We ran HSE06+D3(BJ) on a sheet of SnS2 (two layers, turned 180°, S over S) and found that its EA is 5.02 eV.

We ran LDA on a 2D sheet of Sc2 Se1 Te2 (remark: doubtful) and found that its EA is 5.07 eV.